Simulation summary

## Mg8Pd (I4/mmm)
DFT-r2SCAN results
atomic volume: 20.6 Å^3/atom

## AgCsS (Cmcm)
r²SCAN+rVV10 results
atomic volume: 32.1 Å^3/atom

## As2BaFeRh (I-4m2)
DFT-r2SCAN results
atomic volume: 21.4 Å^3/atom

## Ga3PdSi2Y3 (P-62m)
DFT-r2SCAN results
atomic volume: 19.3 Å^3/atom